Q: What does PBE0-D3(BJ) give for the gas-phase reaction YCp2Br → YCp2 + Br?
A: The reactant Y-Br distance to the leaving group is 2.660 Å, the Σ(Wiberg-Mayer bond orders) to the leaving ligand is 0.85, the relaxed force constant of the dissociating bond is 129 N/m, the net Bader charge on the leaving group in the reactant is -0.75 e and the electronic dissociation energy to frozen fragments is 488 kJ/mol.